crystal, space group, lab value, theory, result
Mg2P2Se6, R-3, -, "a calculation of effective masses (r2SCAN on HSE06+D3's structure, without spin-orbit coupling)", ⟨mh*⟩ 0.97 mₑ; electron density-of-states effective mass 2.89 mₑ; smallest principal value of the conduction-band effective mass tensor 0.43 mₑ; largest principal value of the conduction-band effective mass tensor 47.61 mₑ; splitting between the lowest and next conduction bands at the conduction band minimum 0.23 eV; valence-band DOS effective mass 4.01 mₑ
GaSe, Pnnm, "GaSe (phase not stated): hole mass 0.5 m_e (density-of-states, approximate value, p-type, Hall constant), electron mass 0.5 m_e (in the basal plane)", "a calculation of effective masses (r2SCAN on HSE06's structure, without spin-orbit coupling)", ⟨mh*⟩ 0.59 mₑ; electron density-of-states effective mass 0.58 mₑ; smallest principal value of the conduction-band effective mass tensor 0.20 mₑ; largest principal value of the conduction-band effective mass tensor 0.70 mₑ; splitting between the lowest and next conduction bands at the conduction band minimum 0.93 eV; valence-band DOS effective mass 1.04 mₑ
GeTe3I2, P-3m1, -, "r2SCAN+D4, averaged at 300 K", ⟨mh*⟩ 0.79 mₑ
NaNbS2, P-6m2, -, "r2SCAN+rVV10, averaged at 300 K", ⟨mh*⟩ 0.67 mₑ
chalcopyrite CdSiAs2, I-42d, -, "a calculation of effective masses (r2SCAN on HSE06's structure, without spin-orbit coupling)", ⟨mh*⟩ 0.30 mₑ; electron density-of-states effective mass 0.08 mₑ; smallest principal value of the conduction-band effective mass tensor 0.08 mₑ; largest principal value of the conduction-band effective mass tensor 0.09 mₑ; splitting between the lowest and next conduction bands at the conduction band minimum 0.38 eV; valence-band DOS effective mass 0.32 mₑ
Ga4As3P, P-43m, -, "r2SCAN+rVV10, averaged at 300 K", ⟨mh*⟩ 0.37 mₑ
Zr2Ir2SbAs, P-4m2, -, "r2SCAN+rVV10, averaged at 300 K", ⟨mh*⟩ 0.56 mₑ
Sb3AsO2S4, P1, -, "r2SCAN+D4, averaged at 300 K", ⟨mh*⟩ 0.52 mₑ